DFT results

r2SCAN+rVV10 gives trigonal VWS2Se2 [P3m1, #156] an electronic DOS in a window of about ±0.4 eV centered on the Fermi energy of 0.171 states/eV per atom, a spin polarization near EF of -33.00 % and a maximum local spin moment of 0.999 μB.